DFT results

[DFT (PBEsol)] orthorhombic CoPt2Ni (Pmmm, No. 47), (110) slab, slab thickness = 8.6 Å: work function φ = 5.40 eV
[DFT (PBE)] BiSb (R3m), (11-20) surface, 6.7 Å film: average nearest-neighbour interatomic distance = 2.879 Å, vertical distance between the film's topmost and bottommost nuclei = 4.225 Å, minimum nearest-neighbour distance = 2.776 Å
[DFT-LDA] Mo2Se2STe, ultrathin sheet: computed VBM–CBM gap = 1.53 eV
[DFT (PBEsol)] GeAsSe, neutral vacancy on the Ge sublattice (VGe) (site 1 of 2) in a sheet, cell size N_atoms = 24: VBM depth below vacuum = 4.92 eV
[DFT (PBE)] tetragonal ordered Hf0.5Ti0.5O2 (I41/amd, No. 141): computed VBM–CBM gap = 3.66 eV [expt.: Hf0.5Ti0.5O2 (orthorhombic, Pbcn): optical gap 3.42 eV (film, annealed, indirect allowed transition, XPS Hf:Ti 0.38:0.62, optical absorption)]
[DFT-LDA] Na2Te (I4/mmm): computed VBM–CBM gap = 2.06 eV
[r2SCAN+D3(BJ)] ZrPtSn (F-43m), (110) surface, 11.3 Å film: work function φ = 4.21 eV
[DFT (PBEsol)] monoclinic ordered Ge0.4Si0.6 (C2/m, No. 12), Sb dopant on a Ge site (SbGe) (next to 3 Ge and 1 Si), 1 out of 12 (remark: doubtful: the cell isn't fully relaxed): substitutional energy = 0.96 eV
[DFT (PBE)] monoclinic CoAl (C2/m, No. 12), (010) slab, slab thickness = 5.8 Å: average nearest-neighbour interatomic distance = 2.451 Å, vertical distance between the film's topmost and bottommost nuclei = 4.157 Å, minimum nearest-neighbour distance = 2.422 Å
[PET-MAD-S 1.6 (machine-learned potential)] Ga2AlInS6 (R3): Voigt–Reuss–Hill shear modulus = 31.30 GPa, VRH Young's modulus = 84.44 GPa, highest zone-center phonon frequency of the computed cell = 377.8 1/cm, GaAlS3–GaInS3 mixing energy (R-3 endmembers as reference) = 13.22 meV/atom, Poisson's ratio from the Hill-averaged bulk and shear moduli = 0.349, longitudinal sound velocity vl (polycrystalline) = 5.689 km/s
[DFT-LDA] tetragonal La2Pt3Pd3 (P-4m2, No. 115), neutral vacancy on the Pt sublattice (VPt) (next to 4 La, 4 Pd and 4 Pt), cell size N_atoms = 32: average outward relaxation of the first-neighbor shell around the defect = -0.011 Å, largest displacement magnitude among host-lattice atoms = 0.085 Å
[DFT (PBEsol)] rhombohedral ScGaBiAlO6 (R3, No. 146): hole conductivity effective mass (directional harmonic mean) = 1.658 m0
[r2SCAN0] monoclinic Cu2AgTeS3Cl (Cm, No. 8): computed VBM–CBM gap = 2.68 eV
[DFT (PBE)] Ti3C2Si MAX phase, Ge dopant on a Si site (GeSi), 1 out of 8: substitutional energy = -0.09 eV
[DFT (PBEsol)] Sm2O2Te (I4/mmm), (101) surface, 3.8 Å film: net magnetization = 2.02 μ_B/atom
[DFT (PBEsol)] monoclinic ordered Hf0.5Ti0.5Se2 (Pc, No. 7), (010) slab, slab thickness = 19.4 Å: E_surf = 0.97 J/m^2